Computed values

[r2SCAN+rVV10] Ge(100)-(2×1), with one H on each dimer atom, etch step (*Ge)2(*GeH)GeF + HF(g) → (*Ge)(*GeH)GeF2 + *GeH (HF breaking the Ge-Ge back bond), 1.28 nm² cell: Ge-F distance at the transition state (a bond that the reaction forms) = 2.01 Å, Ge-H distance at the transition state (a bond that the reaction forms) = 1.87 Å, scissile F–H bond length in the transition structure = 1.12 Å, TS bond distance of the Ge–Ge bond cleaved in the reaction = 3.03 Å, lower-bound value of the transition structure's imaginary frequency = 535 cm^-1
[r2SCAN+rVV10] Si0.5Ge0.5(100)-2×1 capped with one H per dimer atom, etch step (*Si)GeF3 + HF(g) + H2O(g) → *SiH + GeF4(g) + H2O(g) (HF breaking the last Ge-Si back bond, with H2O as the proton's relay; once the site has reacted with 2 HF), starting geometry around one Ge atom: Ge-F bonds of 1.72, 1.74 and 1.74 Å, Ge-Si bond of 2.39 Å, in a cell of 1.22 nm² (remark: one random arrangement of the alloy): r(Ge-F) at the TS, bond formed = 1.80 Å, r(O-H) at the TS, bond formed = 0.98 Å, r(Si-H) at the TS, bond formed = 1.81 Å, F-H separation at the saddle point (bond broken in the reaction) = 2.25 Å, O-H separation at the saddle point (bond broken in the reaction) = 1.37 Å, Ge-Si separation at the saddle point (bond broken in the reaction) = 2.76 Å